Simulation summary

optB88-vdW predicts that Al₃AsGaSb₃ (Pmm2, No. 25) has a mixing enthalpy with respect to Pmm2 Ga₄AsSb₃ and Pmm2 Al₄AsSb₃ of 11.04 meV atom⁻¹.